First-principles data

Formula; Symmetry; System; Functional; Remark; ΔEf [eV]
TiSbSe4; -; V(Se)⁰ defect (next to 2 Sb and 1 Ti) in a sheet, supercell size: 36 atoms, reference: pure elements; GGA-PBEsol; -; 0.37
MgPt6Al intermetallic; P4/mmm; V(Pt)⁰ defect (next to 4 Mg and 8 Pt), supercell size: 32 atoms, reference: pure elements; GGA-PBEsol; -; 2.12
In4Ga3AlSe8 (indium gallium aluminum selenide); P-42m; V(In)⁰ defect, supercell size: 32 atoms, reference: pure elements; PET-MAD-S 1.6 (machine-learned potential); doubtful: the cells may differ in a second way, such as a distortion that only some of them made, so their differences needn't come from the stated change; 0.62
MgCu2O4 (magnesium copper oxide); Imma; V(Mg)⁰ defect, supercell size: 28 atoms, reference: pure elements; HSE06 hybrid DFT; doubtful: it includes the strain energy of another functional's geometry; 8.35
Sc3Ag4Ge2 (scandium silver germanide); P31m; Ag(i)⁰ defect, supercell size: 27 atoms, reference: pure elements; GGA-PBEsol; -; 2.61
FePd2Ni intermetallic; P2/m; Ni(Pd)⁰ defect (next to 2 Fe, 4 Ni and 6 Pd), supercell size: 32 atoms, reference: pure elements; SevenNet-l3i5 (machine-learned potential); -; -0.04
Mo3RuIrPt intermetallic; Amm2; Mo(Ir)⁰ defect (site 1 of 2), supercell size: 36 atoms, reference: pure elements; MACE-MPA-0 (machine-learned potential); -; 0.61
YOs2Si2; I4/mmm; neutral Os interstitial, 25-atom cell, from the pure elements; optB86b-vdW; doubtful: it includes the strain energy of another functional's geometry; 4.10
Sc4Sb2PS; P2/m; V(Sc)⁰ defect (next to 2 P, 1 S and 3 Sb), supercell size: 32 atoms, reference: pure elements; GGA-PBEsol; -; 3.42
W3MoRu12; Pmm2; neutral Ru vacancy (site 5 of 8), 32-atom cell, from the pure elements; HSE06 hybrid DFT; doubtful: it includes the strain energy of another functional's geometry; 3.00
CuP2O4H4; P2_1/c; V(O)⁰ defect (site 2 of 2), supercell size: 44 atoms, reference: pure elements; rVV10; -; 3.40
Ti6ZnTe2; P-62m; neutral Ti vacancy (11-fold site), 27-atom cell, from the pure elements; HSE06 hybrid DFT; doubtful: it includes the strain energy of another functional's geometry; 1.53
Ga2AlP2As; P1; neutral Ga vacancy (site 3 of 4), 24-atom cell, from the pure elements; DFT-LDA; doubtful; 3.89
PtNiAl2 intermetallic; I-4m2; Al(Pt)⁰ defect, supercell size: 36 atoms, reference: pure elements; MS2; doubtful: it includes the strain energy of another functional's geometry; 1.72
GaAsS3Se; P1; V(Ga)⁰ defect, supercell size: 36 atoms, reference: pure elements; AM05; doubtful: it includes the strain energy of another functional's geometry; 2.93
CuCaBN; P4/nmm; V(Cu)⁰ defect, supercell size: 32 atoms, reference: pure elements; r2SCAN meta-GGA; doubtful; 0.88